Simulation summary

According to ωB97M-V//ωB97X-D3(BJ), the gas-phase dissociative electron attachment e⁻ + GeH2(SMe2) → GeH(SMe2)⁻ (as loosely held pieces) + H (remark: not checked against measurements) has a minimum energy thermochemically required for the reaction at 0 K of 2.50 eV.